Computed values

Formula; Space group; System; Theory; Remark; Result; experiment
TiTa7; P4/mmm; +1% [001] uniaxial strain; r²SCAN; -; "unit-cell parameter a 4.659 Å; cell length c 6.645 Å; density 15.14 g/cm3; average nearest-neighbor distance 2.857 Å; smallest first-neighbour distance of titanium 2.868 Å; maximum distance from Ti to its first-shell neighbors 2.868 Å"; -
SiH4; I-43m; biaxial ε∥ = -0.8%, (111) plane; HSE06+D3; doubtful: two programs disagree under rVV10; unit-cell parameter a 5.177 Å; -
Ga7NP3As3; R3m; -; r²SCAN; -; "unit-cell parameter a 3.842 Å; cell length c 65.78 Å; density 4.856 g/cm3; average nearest-neighbor distance 2.299 Å; smallest first-neighbour distance of phosphorus 2.351 Å; maximum distance from P to its first-shell neighbors 2.359 Å"; -
Sr2FeMoO6; I4/mmm; -; r²SCAN; -; "unit-cell parameter a 5.590 Å; cell length c 7.890 Å; density 5.699 g/cm3; average nearest-neighbor distance 2.115 Å"; "a = 5.573, c = 7.908 Å (298 K); Sr2FeMoO6 (double perovskite, P4/mmm): density 5714 kg/m³"
BaSrTi2O6; Imm2; -; r²SCAN; -; "unit-cell parameter a 5.614 Å; lattice constant b 7.898 Å; cell length c 5.626 Å; density 5.547 g/cm3; average nearest-neighbor distance 2.080 Å"; -
ordered LaGe0.25Si0.75; Pmm2; -; r²SCAN; -; "unit-cell parameter a 4.025 Å; lattice constant b 4.610 Å; cell length c 11.29 Å; density 5.644 g/cm3; average nearest-neighbor distance 2.861 Å; smallest first-neighbour distance of lanthanum 3.157 Å"; -
Ta6CrOsRu4; Immm; at 1.5 gigapascals; r²SCAN; -; "unit-cell parameter a 4.382 Å; lattice constant b 6.406 Å; cell length c 13.21 Å; density 15.51 g/cm3; average nearest-neighbor distance 2.685 Å; smallest first-neighbour distance of ruthenium 2.692 Å"; -
HfN; P63/mmc; -2.25% uniaxial strain along [0001]; r²SCAN; -; "unit-cell parameter a 3.156 Å; cell length c 5.305 Å; density 13.97 g/cm3; average nearest-neighbor distance 2.254 Å; smallest first-neighbour distance of hafnium 2.254 Å; maximum distance from Hf to its first-shell neighbors 2.254 Å"; unstrained HfN (cubic, Fm-3m): density 13.9 g/cm³